Computed values

ZrHfN2 (space group P4/mmm, tetragonal) by DFT-PBEsol → single-crystal elastic constant C13 114.8 GPa, single-crystal elastic constant C33 621.0 GPa, single-crystal elastic constant C44 122.6 GPa, Hill-averaged Poisson ratio 0.253, polycrystalline longitudinal elastic wave velocity vl 6.852 km s⁻¹, isotropic aggregate VS 3.939 km s⁻¹
hexagonal close-packed zinc, substitutional Ni atom, 1/36 substitution by DFT-PBEsol → density of states within about 0.4 eV of the Fermi energy 0.210 states/eV per atom
ZrHf3N4 (space group Pm-3m, cubic) by DFT-PBEsol → density of states within about 0.4 eV of the Fermi energy 0.294 states/eV per atom
rutile stannic oxide(001) slab (space group P4_2/mnm, tetragonal), 6.5 Å thin film by optB86b-vdW → calculated minimum vertical band gap 0.683 eV; vs measured: bulk SnO2 (P42/mnm): band gap 3.6 eV (bulk)